First-principles data

## Co3Ni2Pt (I4_1/amd)
EAM (force field) results
Voigt–Reuss–Hill shear modulus: 62.87 GPa
modulus of elasticity (Hill average): 169.8 GPa
elastic tensor component C11: 237.1 GPa
elastic tensor component C12: 167.1 GPa
elastic tensor component C13: 168.4 GPa
elastic tensor component C33: 223.2 GPa

## Ag2BaMgO8V2 (P-3)
TM results
direction-averaged hole mass mh (harmonic mean): 2.186 m₀